First-principles data

[DFT (r2SCAN)] FePd4 in I4/m: total magnetic moment per atom = 0.92 μ_B/atom
[HISS] Sc2CrF8(110) in C2/m, film 10.2 angstroms in thickness: total magnetic moment per atom = 0.36 μ_B/atom
[DFT (PBEsol)] Ba2RuO2Se2(010) in C2/m, film 6.0 angstroms in thickness: total magnetic moment per atom = 0.19 μ_B/atom
[WC] UHg2(10-10) in P6/mmm, film 8.8 angstroms in thickness: total magnetic moment per atom = 1.18 μ_B/atom
[r²SCAN+rVV10] Ca2NiWO6 in P21/c, (010) surface, 11.0 Å film: total magnetic moment per atom = 0.20 μ_B/atom
[DFT (PBEsol)] nickel (Ni) in Fm-3m: total magnetic moment per atom = 0.59 μ_B/atom [measured: saturation moment per atom = 0.606 μB (extrapolated to 0 K)]
[hybrid DFT (HSE06)] MnFe4(0001) in R-3m, film 12.1 angstroms in thickness: total magnetic moment per atom = 2.91 μ_B/atom
[HSE06+D3(BJ)] Ti3VTe8 in R-3m, two-dimensional structure, 1-layer (remark: doubtful: the cells may be in different spin or electronic states, so their differences needn't come from the stated change): total magnetic moment per atom = 0.16 μ_B/atom
[DFT (r2SCAN)] Ni5Ge(010) in Cmmm, film 15.5 angstroms in thickness: total magnetic moment per atom = 0.30 μ_B/atom
[LDA+U+SOC] manganese(II) fluorosulfate (MnS2O6F2) in P-3, two-dimensional structure, 1-layer: total magnetic moment per atom = 0.45 μ_B/atom
[AM05] La2FeCoO6(11-20) in R-3, film 5.4 angstroms in thickness: total magnetic moment per atom = 0.64 μ_B/atom
[HISS] Ba3IrO6(010) in C2/m, film 6.0 angstroms in thickness (remark: not the ground state): total magnetic moment per atom = 0.30 μ_B/atom
[HSEsol] MnFe5Al6(010) in Cmmm, film 6.1 angstroms in thickness: total magnetic moment per atom = 1.34 μ_B/atom
[DFT (PBEsol)] Mn2Pd3Cu in P4/mmm (remark: not the ground state): total magnetic moment per atom = 1.47 μ_B/atom
[MGGAC] ilmenite-type sodium manganese trichloride: total magnetic moment per atom = 1.00 μ_B/atom
[BEEF-vdW] Fe4IrAl5, (110) film, about 8 Å thick, with In for the outermost Al: total magnetic moment per atom = 0.79 μ_B/atom
[DFT (r2SCAN)] Ta2NbMo3Co15Pt3 in P1: total magnetic moment per atom = 0.49 μ_B/atom
[DFT (r2SCAN)] Ru2Ni3Cu2(11-20) in R3m, film 3.9 angstroms in thickness: total magnetic moment per atom = 0.45 μ_B/atom
[DFT (r2SCAN)] ScIrCoSn in F-43m: total magnetic moment per atom = 0.27 μ_B/atom
[vdW-DF-cx] Mn2ZnO6 in P-31m, (10-11) surface, 11.9 Å film: total magnetic moment per atom = 0.44 μ_B/atom
[DFT (LDA)] CrTiZrN3 in I4mm: total magnetic moment per atom = 0.39 μ_B/atom
[hybrid DFT (HSE06)] NaTl2CrCl6(10-10) in P-3m1, film 17.9 angstroms in thickness: total magnetic moment per atom = 0.30 μ_B/atom
[DFT (LDA)] VZnGa2 in I-4m2, (100) surface, 5.4 Å film: total magnetic moment per atom = 0.42 μ_B/atom
[DFT (r2SCAN)] FeCoNi(001) in Pnma, film 7.4 angstroms in thickness: total magnetic moment per atom = 1.87 μ_B/atom